Computed values

According to DFT (PBEsol), the (100) surface of Ir2Co in C2/m (4.7 Å film) has a magnetization M of 0.43 Bohr magnetons per atom.